HgPb<sub>4</sub>Te<sub>6</sub>Zn [P3m1] / B3LYP / computed smallest direct gap 1.364 eV
Nb<sub>5</sub>Zr [Cmmm], at 7.5 GPa / DFT (r2SCAN) / lattice constant a 4.714 Å / lattice constant b 13.86 Å / lattice constant c 3.296 Å / density 8.573 g/cm³ / mean distance to the nearest neighbour 2.784 Å / mean distance from the Zr site to its 8 nearest neighbours 2.907 Å